chalcopyrite-type CuPN2, Sn-for-P substitution, 1 of 10 replaced by DSH → calculated highest occupied to lowest unoccupied eigenvalue gap 2.876 eV, total spin moment ms of the cell 1 μB, maximum spin magnetic moment on a single atom 0.860 μB
Ga6Al2NP7 [R3m], Te substituting for P (site 3 of 7), 1 in 21 by HSE06 → calculated highest occupied to lowest unoccupied eigenvalue gap 0.000 eV
tetragonal ZnCd4SeTe4 [I-4m2, tetragonal], neutral Te antisite on the Cd site (next to 2 Se and 2 Te), 30-atom simulation cell by PBEsol (remark: doubtful: the moment doesn't fit the electron count, so bands are partly filled on this k-mesh) → calculated highest occupied to lowest unoccupied eigenvalue gap 0.000 eV
rhombohedral GaIn2As3 [R3, rhombohedral] by LDA → calculated highest occupied to lowest unoccupied eigenvalue gap 0.000 eV
monoclinic Sc5Y3N8 [C2/m, monoclinic], P-for-N substitution (site 1 of 4), 1 of 16 replaced by r²SCAN+D3(BJ)+SOC → calculated highest occupied to lowest unoccupied eigenvalue gap 0.192 eV
rhombohedral Cr3InMg2S8 [R-3m, rhombohedral], Fe-for-Mg substitution, 1 of 4 replaced by HSE06 (remark: not the ground state) → calculated highest occupied to lowest unoccupied eigenvalue gap 1.342 eV, total spin moment ms of the cell 22 μB, maximum spin magnetic moment on a single atom 3.541 μB
tsumoite (bismuth monotelluride) by LDA → calculated highest occupied to lowest unoccupied eigenvalue gap 0.000 eV
orthorhombic AlSc3N4 [Pmmm, orthorhombic] by LDA → calculated highest occupied to lowest unoccupied eigenvalue gap 0.176 eV